At the r²SCAN level, Cs2CdZrSe4 (cesium cadmium zirconium selenide) (space group Fddd) shows a volume per atom of 38 Å^3/atom.